compound & case & method & remark & result \\
\hline
amorphous In-Ga-Zn oxide (In:Ga:Zn = 4:1:1) & 12 Zn atoms, defect-free, quenched sample 4 & r²SCAN & not checked against measurements; a learned potential made the glass & initial-state contribution to the zinc 1s binding-energy shift, averaged over the 6 atoms bonded to 4 O and referenced to the average of all zinc atoms 0.00 eV; initial-state contribution to the zinc 1s binding-energy shift, averaged over the 6 atoms bonded to 5 O and referenced to the average of all zinc atoms 0.00 eV \\
a-InGaZnO$_{4}$ (cooling rate 3 K/ps) & 24 Zn atoms, quenched structure 7, no defects & r²SCAN & not checked against measurements; a learned potential made the glass & initial-state contribution to the zinc 1s binding-energy shift, averaged over the 21 atoms bonded to 4 O and referenced to the average of all zinc atoms 0.04 eV; initial-state contribution to the zinc 1s binding-energy shift, averaged over the 3 atoms bonded to 5 O and referenced to the average of all zinc atoms -0.25 eV \\
a-In–Ga–Zn–O with cation ratio In:Ga:Zn = 3:1:1 & 14 Zn atoms, quenched structure 4, no defects & r²SCAN & not checked against measurements; a learned potential made the glass & initial-state contribution to the zinc 1s binding-energy shift, averaged over the 10 atoms bonded to 4 O and referenced to the average of all zinc atoms 0.04 eV; initial-state contribution to the zinc 1s binding-energy shift, averaged over the 4 atoms bonded to 5 O and referenced to the average of all zinc atoms -0.10 eV \\
a-In–Ga–Zn–O with cation ratio In:Ga:Zn = 1:1:2 & 36 Zn atoms, quenched structure 4, no defects & r²SCAN & not checked against measurements; a learned potential made the glass & initial-state contribution to the zinc 1s binding-energy shift, averaged over the 25 atoms bonded to 4 O and referenced to the average of all zinc atoms 0.00 eV; initial-state contribution to the zinc 1s binding-energy shift, averaged over the 9 atoms bonded to 5 O and referenced to the average of all zinc atoms -0.19 eV \\
In-Zn-O in the amorphous phase (In:Zn at. ratio 1:1) & 36 Zn atoms, quenched structure 1, no defects & r²SCAN & not checked against measurements; a learned potential made the glass & initial-state contribution to the zinc 1s binding-energy shift, averaged over the 33 atoms bonded to 4 O and referenced to the average of all zinc atoms 0.00 eV; initial-state contribution to the zinc 1s binding-energy shift, averaged over the 3 atoms bonded to 5 O and referenced to the average of all zinc atoms -0.04 eV \\
a-In–Ga–Zn–O with cation ratio In:Ga:Zn = 1:2:1 & 18 Zn atoms, quenched structure 2, no defects & r²SCAN & not checked against measurements; a learned potential made the glass & initial-state contribution to the zinc 1s binding-energy shift, averaged over the 11 atoms bonded to 4 O and referenced to the average of all zinc atoms 0.00 eV; initial-state contribution to the zinc 1s binding-energy shift, averaged over the 7 atoms bonded to 5 O and referenced to the average of all zinc atoms 0.00 eV \\
a-In–Ga–Zn–O with cation ratio In:Ga:Zn = 3:1:2 & 24 Zn atoms, quenched structure 6, no defects & r²SCAN & not checked against measurements; a learned potential made the glass & initial-state contribution to the zinc 1s binding-energy shift, averaged over the 15 atoms bonded to 4 O and referenced to the average of all zinc atoms 0.07 eV; initial-state contribution to the zinc 1s binding-energy shift, averaged over the 7 atoms bonded to 5 O and referenced to the average of all zinc atoms -0.12 eV \\